Simulation summary

1. CaF2 (Fm-3m), interstitial Ag: DFT-HSE06 (remark: the guest may have taken a host atom's site; this charge state isn't settled) nearest-neighbour Ag–Ca distance, charge state -1 2.64 Å